DFT results

compound  system  functional  remark  standard Gibbs energy change (ΔG°, 25 °C) [kJ mol⁻¹]
aqueous conversion of [Co(NH2OH)2(H2O)4]²⁺ (octahedral, quartet, ligand bound by 1 O on N and 1 amine N, protonated at O on N and amine N) to [Co(NH2OH)2(H2O)3]²⁺ (square pyramidal, quartet, ligand bound by 1 O on N and 1 amine N, protonated at O on N and amine N)  balanced by liquid water; ligand, in any protonation state: hydroxylamine  PBE0-D3(BJ)/SMD//B3LYP-D4 with no outer waters  not checked against measurements  22.5
aqueous conversion of [Y(C2H4NO2)(H2O)6]²⁺ (dodecahedral, singlet, ligand bound by 1 amine N and 1 carboxyl O) to [Y(C2H5NO2)(OH)(H2O)7]²⁺ (capped square antiprismatic, singlet, ligand bound by 1 carboxyl O, protonated at amine N)  balanced by liquid water; ligand, in any protonation state: glycinate  r²SCAN-D4/SMD//B3LYP-D4 with no outer waters  not checked against measurements  17.0
the aqueous conversion of [Ag(H2O)4]⁺ (tetrahedral, singlet) to [Ag(H2O)3]⁺ (T-shaped, singlet)  balanced by liquid water  ωB97M-V/SMD//B3LYP-D4 with 12 explicit outer waters and a learned potential's vibrations  not checked against measurements; unsure by about 10 kJ/mol  24.0
aqueous conversion of [Zr(NH2O)(OH)(H2O)5]²⁺ (distorted dodecahedral, singlet, ligand bound by 1 O on N and 1 amine N) to [Zr(NH2OH)(OH)2(H2O)3]²⁺ (octahedral, singlet, ligand bound by 1 O on N, protonated at amine N)  balanced by liquid water; ligand, in any protonation state: hydroxylamine  ωB97M-V/SMD//B3LYP-D4 with no outer waters  not checked against measurements  7.1
aqueous-phase transformation of octahedral [InF2(OH)(H2O)3] into trigonal bipyramidal [InF2(OH)(H2O)2] (both singlets)  equation balanced using liquid H2O  ωB97M-V/SMD//B3LYP-D4 with no outer waters  not checked against measurements  9.6
aqueous conversion of [MoO(HO2)(O2)2(H2O)]⁻ (roughly pentagonal bipyramidal, singlet, ligand bound by 5 O, protonated at O) to [MoO(H2O2)(O2)2(OH)]⁻ (pentagonal bipyramidal, singlet, ligand bound by 4 O and 1 OH, protonated at O and coordinated O)  balanced by liquid water; ligand, in any protonation state: peroxide  r²SCAN-D4/SMD//B3LYP-D4 with no outer waters  not checked against measurements  9.8
aqueous conversion of [Cd(C2H6O7P2)(H2O)4] (octahedral, singlet, ligand bound by 2 phosphoryl O, protonated at alcohol O and phosphoryl O ×2) to [Cd(C2H6O7P2)(H2O)5] (octahedral, singlet, ligand bound by 1 phosphoryl O, protonated at alcohol O and phosphoryl O ×2)  balanced by liquid water; ligand, in any protonation state: 1-hydroxyethane-1,1-diphosphonate  ωB97M-V/SMD//B3LYP-D4 with no outer waters  not checked against measurements  15.1
aqueous conversion of [WO3(H2SiO4)]²⁻ (distorted trigonal bipyramidal, singlet, ligand bound by 2 O, protonated at O ×2) to [WO3(H3SiO4)(OH)]²⁻ (trigonal bipyramidal, singlet, ligand bound by 1 O, protonated at O ×3)  balanced by liquid water; ligand, in any protonation state: silicate  r²SCAN-D4/SMD//B3LYP-D4 with no outer waters  not checked against measurements  1.2
aqueous conversion of [In(C6H5O)(H2O)5]²⁺ (octahedral, singlet, ligand bound by 1 phenolic O) to [In(C6H5O)(H2O)6]²⁺ (pentagonal bipyramidal, singlet, ligand bound by 1 phenolic O)  balanced by liquid water; ligand, in any protonation state: phenolate  ωB97M-V/SMD//B3LYP-D4 with no outer waters  not checked against measurements  18.0
the aqueous conversion of [Zr(SO3)(OH)2(H2O)4] (dodecahedral, singlet, ligand bound by 2 O) to [Zr(SO3)(OH)2(H2O)2] (octahedral, singlet, ligand bound by 2 O)  balanced by liquid water; ligand, in any protonation state: sulfite  LC-ωPBE-D3(BJ)/SMD//B3LYP-D4 with no outer waters  not checked against measurements  -19.3
aqueous conversion of [Ti(C3H3O4)2(OH)2(H2O)] (distorted octahedral, singlet, ligand bound by 3 carboxyl O, protonated at carboxyl O ×2) to [Ti(C3H2O4)(C3H3O4)(OH)(H2O)] (octahedral, singlet, ligand bound by 4 carboxyl O, protonated at carboxyl O)  balanced by liquid water; ligand, in any protonation state: malonate  ωB97M-V/SMD//B3LYP-D4 with no outer waters  not checked against measurements  -0.8
aqueous conversion of [WOCl2(OH)(H2O)2] (distorted octahedral, doublet) to [WOCl2(OH)(H2O)] (square pyramidal, doublet)  equation balanced using liquid H2O  LC-ωPBE-D3(BJ)/SMD//B3LYP-D4 with no outer waters  not checked against measurements  18.5
aqueous conversion of [Al(C3H5O3)(H2O)4]²⁺ (octahedral, singlet, ligand bound by 1 alcohol OH and 1 carboxyl O, protonated at coordinated alcohol O) to [Al(C3H5O3)(H2O)5]²⁺ (octahedral, singlet, ligand bound by 1 carboxyl O, protonated at alcohol O)  balanced by liquid water; ligand, in any protonation state: L-lactate  ωB97M-V/SMD//B3LYP-D4 with no outer waters  not checked against measurements  20.0
aqueous conversion of [Fe(NH3)4(H2O)2]²⁺ (octahedral, quintet) to [Fe(NH3)4(H2O)]²⁺ (trigonal bipyramidal, quintet)  equation balanced using liquid H2O  PBE0-D3(BJ)/SMD//B3LYP-D4 with no outer waters  not checked against measurements; a species may have a lower form  4.1
aqueous conversion of [Hf(C4H3O6)(OH)(H2O)3] (capped octahedral, singlet, ligand bound by 1 alcohol O and 2 carboxyl O, protonated at alcohol O) to [Hf(C4H4O6)(OH)2(H2O)] (octahedral, singlet, ligand bound by 1 alcohol OH and 2 carboxyl O, protonated at alcohol O and coordinated alcohol O)  balanced by liquid water; ligand, in any protonation state: L-tartrate  PBE0-D3(BJ)/SMD//B3LYP-D4 with no outer waters  not checked against measurements  -7.2
aqueous conversion of [Sc(H3SiO4)(H2O)5]²⁺ (octahedral, singlet, ligand bound by 1 O, protonated at O ×3) to [Sc(H3SiO4)(H2O)7]²⁺ (dodecahedral, singlet, ligand bound by 1 O, protonated at O ×3)  balanced by liquid water; ligand, in any protonation state: silicate  PBE0-D3(BJ)/SMD//B3LYP-D4 with no outer waters  not checked against measurements  41.4
aqueous conversion of [Zn(C3H6NO2)(H2O)4]⁺ (octahedral, singlet, ligand bound by 1 amine N and 1 carboxyl O) to [Zn(C3H6NO2)(H2O)5]⁺ (octahedral, singlet, ligand bound by 1 amine N)  balanced by liquid water; ligand, in any protonation state: β-alaninate  LC-ωPBE-D3(BJ)/SMD//B3LYP-D4 with no outer waters  not checked against measurements  34.9
aqueous conversion of [In(HO2)(H2O)5]²⁺ (octahedral, singlet, ligand bound by 1 O, protonated at O) to [In(HO2)(H2O)6]²⁺ (capped octahedral, singlet, ligand bound by 1 O, protonated at O)  balanced by liquid water; ligand, in any protonation state: peroxide  r²SCAN-D4/SMD//B3LYP-D4 with no outer waters  not checked against measurements  9.6
the aqueous conversion of [Ta(C4H4O6)(OH)3(H2O)] (distorted octahedral, singlet, ligand bound by 1 alcohol O and 1 carboxyl O, protonated at alcohol O and carboxyl O) to [Ta(C4H4O6)(OH)3(H2O)2] (pentagonal bipyramidal, singlet, ligand bound by 1 alcohol O and 1 carboxyl O, protonated at alcohol O and carboxyl O)  balanced by liquid water; ligand, in any protonation state: L-tartrate  PBE0-D3(BJ)/SMD//B3LYP-D4 with no outer waters  not checked against measurements  37.8
the aqueous conversion of [La(H2PO4)(H2O)8]²⁺ (tricapped trigonal prismatic, singlet, ligand bound by 1 phosphoryl O, protonated at phosphoryl O ×2) to [La(H2PO4)(H2O)7]²⁺ (square antiprismatic, singlet, ligand bound by 1 phosphoryl O, protonated at phosphoryl O ×2)  balanced by liquid water; ligand, in any protonation state: phosphate  PBE0-D3(BJ)/SMD//B3LYP-D4 with no outer waters  not checked against measurements  -5.3
aqueous conversion of [Ga(C2H4NO2)(H2O)4]²⁺ (octahedral, singlet, ligand bound by 1 amine N and 1 carboxyl O) to [Ga(C2H5NO2)(OH)(H2O)4]²⁺ (octahedral, singlet, ligand bound by 1 carboxyl O, protonated at amine N)  balanced by liquid water; ligand, in any protonation state: glycinate  ωB97M-V/SMD//B3LYP-D4 with 12 explicit outer waters and a learned potential's vibrations  not checked against measurements; unsure by about 10 kJ/mol  26.0
aqueous conversion of [Ca(NH3)(OH)(H2O)5]⁺ (capped trigonal prismatic, singlet) to [Ca(NH3)(OH)(H2O)4]⁺ (octahedral, singlet)  equation balanced using liquid H2O  ωB97M-V/SMD//B3LYP-D4 with 12 explicit outer waters and a learned potential's vibrations  not checked against measurements; unsure by about 10 kJ/mol  2.0
aqueous conversion of [La(HPO4)(H2O)8]⁺ (capped square antiprismatic, singlet, ligand bound by 1 phosphoryl O, protonated at phosphoryl O) to [La(HPO4)(H2O)7]⁺ (tricapped trigonal prismatic, singlet, ligand bound by 2 phosphoryl O, protonated at phosphoryl O)  balanced by liquid water; ligand, in any protonation state: phosphate  LC-ωPBE-D3(BJ)/SMD//B3LYP-D4 with no outer waters  not checked against measurements  -6.6
aqueous conversion of [Pb(C2H3N3)(H2O)5]²⁺ (distorted pentagonal pyramidal, singlet, ligand bound by 1 ring N, protonated at ring N) to [Pb(C2H3N3)(H2O)3]²⁺ (seesaw, singlet, ligand bound by 1 ring N, protonated at ring N)  balanced by liquid water; ligand, in any protonation state: 1,2,4-triazole  PBE0-D3(BJ)/SMD//B3LYP-D4 with no outer waters  not checked against measurements  -10.6